Simulation summary

r2SCAN gives monoclinic Fe₃OF₅ [C2/m, no. 12] a highest spin magnetic moment among all atomic sites of 4.050 Bohr magnetons.